First-principles data

Al(CH$_3$)$_3$F/Rh(111) adsorption system; rev-vdW-DF2 (remark: a bond is so stretched that an adsorbate may be little more than its pieces; a pose with a barely broken bond is lower; some starts fell apart, so it may be short-lived); net adsorbate charge (Bader partitioning of the electron density): -0.25 e; adsorbate-induced work function change, one adsorbate per 1.01 nm²: -0.58 eV; top harmonic vibrational frequency of the adsorbed species: 3015 cm^-1
OSiO on Ni/Si-terminated NiSi(111); rev-vdW-DF2; net adsorbate charge (Bader partitioning of the electron density): -1.64 e; adsorbate-induced work function change, one adsorbate per 1.16 nm²: 0.16 eV; top harmonic vibrational frequency of the adsorbed species: 709 cm^-1
H2O2 adsorbed on hydroxylated monoclinic HfO2(-111), with 2.3 terminal OH, 2.3 bridging OH and 2.3 H2O per nm², coverage 0.76 per nm², intact; r2SCAN+rVV10; Bader net charge on the adsorbed molecule or its fragments: -0.06 e; change in vacuum level on adsorption: 0.15 eV
H2O adsorbed on α-cristobalite SiO2(101) with 4.9 NH2 per nm², coverage 0.61 per nm², intact; r2SCAN+rVV10 (remark: the surface is metastable, as it has a lower form); Bader net charge on the adsorbed molecule or its fragments: -0.03 e; change in vacuum level on adsorption: 0.40 eV
HBr/AlN(10$\bar{1}$0) adsorption system with a bare substrate, non-dissociative adsorption, θ = 1.08 nm⁻²; r2SCAN+rVV10 (remark: at best metastable, as a reacted form is lower in r2SCAN+rVV10); Bader net charge on the adsorbed molecule or its fragments: -0.04 e; change in vacuum level on adsorption: -0.63 eV
EtCOOH adsorbed on bare Ir(111), coverage 0.98 per nm², intact; r2SCAN+rVV10; Bader net charge on the adsorbed molecule or its fragments: 0.04 e; ΔΦ: -1.15 eV
atomic O adsorbed on hydroxylated anatase TiO2(001), with 4.7 terminal OH per nm², surface coverage 0.78 /nm²; r2SCAN+rVV10 (remark: the real surface's reconstruction is left out; a bond of the surface opens); Bader net charge on the adsorbed molecule or its fragments: -0.68 e; change in vacuum level on adsorption: 0.03 eV; unsigned net spin moment of the adsorbate by Hirshfeld population analysis: 0.00 μB
OSiO on Si-terminated tetragonal MoSi$_2$(112); rev-vdW-DF2 (remark: the surface itself rearranges); net adsorbate charge (Bader partitioning of the electron density): -1.33 e; adsorbate-induced work function change, one adsorbate per 1.24 nm²: 0.23 eV; top harmonic vibrational frequency of the adsorbed species: 918 cm^-1